Simulation summary

Al2AsGaSb2 [#156] (+2% (10-10) biaxial strain) was studied in PET-OMAD-S (machine-learned potential), where its volume equals 27.5 Å^3/atom.
AgCoCu3 [#44] was studied in PBE, where its volume equals 13.0 Å^3/atom.